{"formula": "the reaction Ru(acac)(CO)* → Ru(acac)* + CO* on Ru(10-11)", "case": "acac: acetylacetonate", "xc": "harmonic transition-state theory on RPBE//rev-vdW-DF2", "remark": "close to its periodic image, so may depend on the cell's size", "log10 of the reverse rate constant in s⁻¹ at 300 °C, per site at unit coverages": 8.7}
{"formula": "formation of SiI2* and an adsorbed chlorine atom from SiClI2* on silicon-terminated C49-type TiSi2(021) (Miller indices for a < c < b)", "xc": "harmonic transition-state theory on optB88-vdW//rev-vdW-DF2", "remark": "the same calculation in rev-vdW-DF2 missed its lab check on barriers; an adsorbate has partly split; the barrier may be far too high, as the path may not begin at the reactant's lowest pose", "log10 of the reverse rate constant in s⁻¹ at 300 °C, per site at unit coverages": 2.5}
{"formula": "fragmentation of adsorbed Al(C2H5)Br into AlBr and C2H5 adspecies on Al-terminated Al3Ta(110)", "xc": "harmonic transition-state theory on optB88-vdW//rev-vdW-DF2", "remark": "the same calculation in rev-vdW-DF2 missed its lab check on barriers; the surface itself rearranges; the saddle has no imaginary mode on a rigid slab", "log10 of the reverse rate constant in s⁻¹ at 300 °C, per site at unit coverages": 10.1}
{"formula": "elementary step HCN* + * → CH* + N* on NbSi2(10-12) with Si termination", "xc": "harmonic transition-state theory on RPBE//rev-vdW-DF2", "remark": "the surface itself rearranges; the barrier may be far too high, as the path may not begin at the reactant's lowest pose", "log10 of the reverse rate constant in s⁻¹ at 300 °C, per site at unit coverages": -0.8}
{"formula": "the reaction Al(C2H5)2* + TiCpCl3* → Al(C2H5)2Cl* + TiCpCl2* on Al-terminated γ-TiAl(110)", "xc": "harmonic transition-state theory on RPBE//rev-vdW-DF2", "remark": "may include the slab's own magnetism; the program warned about an electronic state; only an estimate, as no saddle converged; a reactant or product has no intact minimum", "log10 of the reverse rate constant in s⁻¹ at 300 °C, per site at unit coverages": 0.8}
{"formula": "AlHI2(a) → AlHI(a) + I(a) on CoAl(110)-Al/Co", "xc": "harmonic transition-state theory on rev-vdW-DF2", "remark": "this method missed its lab check on barriers; the barrier may be too low, as DFT didn't follow the whole path", "log10 of the reverse rate constant in s⁻¹ at 300 °C, per site at unit coverages": 6.8, "log10 of the fraction of gas-phase collisions with the surface that lead to reaction at 300 °C": 0.0}
{"formula": "the reaction CHC* → C2* + H* on Co/Si-terminated CoSi(100) precovered with 13.7 Si per nm²", "case": "1.17 nm² cell", "xc": "harmonic transition-state theory on optB88-vdW//rev-vdW-DF2", "remark": "the same calculation in rev-vdW-DF2 missed its lab check on clean surfaces' barriers; the surface itself rearranges; the layer rearranges into a higher form than its reference, and a lower one may exist", "log10 of the reverse rate constant in s⁻¹ at 300 °C, per site at unit coverages": 1.8}
{"formula": "HCl* → Cl* + H* on Cl-precovered Mo(110) (5.3 Cl atoms/nm²)", "case": "periodic surface cell of 1.12 square nanometres", "xc": "harmonic transition-state theory on rev-vdW-DF2", "remark": "this method missed its lab check on clean surfaces' barriers; the layer rearranges into a higher form than its reference, and a lower one may exist; the saddle is mainly another motion than the bond's breaking", "log10 of the reverse rate constant in s⁻¹ at 300 °C, per site at unit coverages": -4.0}
{"formula": "SiH3OC(CH3)(CHC(CH3)(O))(a) fragmentation to SiH2OC(CH3)(CHC(CH3)(O))(a) + H(a) on (110)-oriented CsCl-type RuSi with Ru and Si in the terminating layer", "xc": "harmonic transition-state theory on r2SCAN+rVV10//rev-vdW-DF2", "remark": "the same calculation in rev-vdW-DF2 missed its lab check on barriers; it probably has a faster way to split", "log10 of the reverse rate constant in s⁻¹ at 300 °C, per site at unit coverages": 9.8, "log10 of the fraction of gas-phase collisions with the surface that lead to reaction at 300 °C": 0.0}
{"formula": "the reaction Al(Me-amd)Cl2* → AlCl2* + Me-amd* on Al/Rh-terminated RhAl(110)", "case": "Me-amd: N,N'-dimethylacetamidinate", "xc": "harmonic transition-state theory on r2SCAN+rVV10//rev-vdW-DF2", "remark": "the same calculation in rev-vdW-DF2 missed its lab check on barriers; a lower minimum than the products' lies just after the saddle", "log10 of the reverse rate constant in s⁻¹ at 300 °C, per site at unit coverages": 12.0}
{"formula": "reaction Al(CH3CH(CH2)CH3)* + H* → Al* + CH3CH(CH3)CH3* on Al-terminated RuAl(100)", "xc": "harmonic transition-state theory on rev-vdW-DF2", "remark": "this method missed its lab check on barriers", "log10 of the reverse rate constant in s⁻¹ at 300 °C, per site at unit coverages": -1.6}
{"formula": "reaction Al(hfac)(CH3)2* → Al(hfac)(CH3)* + CH3* on Rh(111)", "case": "hfac: hexafluoroacetylacetonate", "xc": "harmonic transition-state theory on RPBE//rev-vdW-DF2", "remark": "the barrier may be far too high, as the path may not begin at the reactant's lowest pose; the path may not begin at the reactant's pose", "log10 of the reverse rate constant in s⁻¹ at 300 °C, per site at unit coverages": 5.4, "log10 of the fraction of gas-phase collisions with the surface that lead to reaction at 300 °C": -13.4}
{"formula": "the reaction MoCl* + H* → Mo* + HCl* on Mo/Si-terminated tetragonal MoSi2(110)", "xc": "harmonic transition-state theory on rev-vdW-DF2", "remark": "this method missed its lab check on barriers", "log10 of the reverse rate constant in s⁻¹ at 300 °C, per site at unit coverages": 10.6}
{"formula": "the reaction Mo(HF)NF5* → MoNF5* + HF* on Mo/N-terminated β-Mo2N(001)", "xc": "harmonic transition-state theory on r2SCAN+rVV10//rev-vdW-DF2", "remark": "the same calculation in rev-vdW-DF2 missed its lab check on barriers; may include the slab's own magnetism; no saddle, as the path falls straight to the products; a reactant or product has no intact minimum", "log10 of the reverse rate constant in s⁻¹ at 300 °C, per site at unit coverages": 9.8}
{"formula": "H abstraction from SiH3N(C(CH3)(NCH(CH3)2))(CH(CH3)2)* by the Ni-terminated δ-Ni2Si(100) surface (axes b < a < c) to form SiH2N(C(CH3)(NCH(CH3)2))(CH(CH3)2)* + H*", "xc": "harmonic transition-state theory on RPBE//rev-vdW-DF2", "remark": "it probably has a faster way to split", "log10 of the reverse rate constant in s⁻¹ at 300 °C, per site at unit coverages": 9.4, "log10 of the fraction of gas-phase collisions with the surface that lead to reaction at 300 °C": -1.0}
{"formula": "reaction IrF5* + AlH3F* → IrHF5* + AlH2F* on the Al/Ir-terminated IrAl(110) surface", "xc": "harmonic transition-state theory on RPBE//rev-vdW-DF2", "remark": "a bond is so stretched that an adsorbate may be little more than its pieces; only an estimate, as no saddle converged", "log10 of the reverse rate constant in s⁻¹ at 300 °C, per site at unit coverages": 6.0}
{"formula": "I transfer from adsorbed SiI3OC(CH3)(CHC(CH3)(O)) to the Si-terminated (011) surface of MnP-type RhSi (lattice constants b < a < c) to form SiI2OC(CH3)(CHC(CH3)(O))* and I*", "xc": "harmonic transition-state theory on optB88-vdW//rev-vdW-DF2", "remark": "the same calculation in rev-vdW-DF2 missed its lab check on barriers", "log10 of the reverse rate constant in s⁻¹ at 300 °C, per site at unit coverages": -3.1, "log10 of the fraction of gas-phase collisions with the surface that lead to reaction at 300 °C": 0.0}
{"formula": "reaction Si2* → 2 Si* on Si-terminated tetragonal WSi2(112)", "xc": "harmonic transition-state theory on optB88-vdW//rev-vdW-DF2", "remark": "the same calculation in rev-vdW-DF2 missed its lab check on barriers; the saddle has no imaginary mode on a rigid slab; the surface itself rearranges", "log10 of the reverse rate constant in s⁻¹ at 300 °C, per site at unit coverages": 12.5}
{"formula": "dissociation of adsorbed Al(CH3)3F into adsorbed Al(CH3)3 and F on W(110)", "xc": "harmonic transition-state theory on optB88-vdW//rev-vdW-DF2", "remark": "the same calculation in rev-vdW-DF2 missed its lab check on barriers; only an estimate, as no saddle converged", "log10 of the reverse rate constant in s⁻¹ at 300 °C, per site at unit coverages": 11.5}
{"formula": "reaction Cu(Me-amd)* → Cu* + Me-amd* on Al-terminated θ-CuAl2(001)", "case": "Me-amd: N,N'-dimethylacetamidinate", "xc": "harmonic transition-state theory on RPBE//rev-vdW-DF2", "remark": "the surface itself rearranges; no saddle, as the path falls straight to the products", "log10 of the reverse rate constant in s⁻¹ at 300 °C, per site at unit coverages": 5.9}
{"formula": "reaction Zn(C2H5)(acac)* → Zn(acac)* + C2H5* on Cu(111)", "case": "acac: acetylacetonate", "xc": "harmonic transition-state theory on RPBE//rev-vdW-DF2", "log10 of the reverse rate constant in s⁻¹ at 300 °C, per site at unit coverages": 10.6, "log10 of the fraction of gas-phase collisions with the surface that lead to reaction at 300 °C": -10.3}
{"formula": "the reaction SiIOC(CH3)(CHC(CH3)(O))* → acac* + SiI* on Si-terminated IrSi(011) (axes b < a < c)", "case": "acac: acetylacetonate", "xc": "harmonic transition-state theory on optB88-vdW//rev-vdW-DF2", "remark": "the same calculation in rev-vdW-DF2 missed its lab check on barriers; an adsorbate has partly split; a much lower path may exist", "log10 of the reverse rate constant in s⁻¹ at 300 °C, per site at unit coverages": 11.5}
{"formula": "SiFI(a) → SiI(a) + F(a) on NiSi(111)-Ni/Si", "xc": "harmonic transition-state theory on RPBE//rev-vdW-DF2", "log10 of the reverse rate constant in s⁻¹ at 300 °C, per site at unit coverages": -1.7}
{"formula": "elementary step SiCl3F* + * → SiCl2F* + Cl* on TaSi2(10-12) with Si termination", "xc": "harmonic transition-state theory on RPBE//rev-vdW-DF2", "log10 of the reverse rate constant in s⁻¹ at 300 °C, per site at unit coverages": 1.2, "log10 of the fraction of gas-phase collisions with the surface that lead to reaction at 300 °C": -12.8}